Within DFT (r2SCAN), Cd<sub>3</sub>PCl<sub>3</sub> (Pm) (lattice fixed to that of Cd<sub>3</sub>AsCl<sub>3</sub>) is found to have a bulk modulus B of 15 GPa.